Computed values

| compound | space group | functional | volume [Å³ per atom] |
|---|---|---|---|
| Y2ZrIr3 | P63/mmc | r²SCAN | 19.4 |
| BaLaAg2 | P2_1/m | r²SCAN | 31.7 |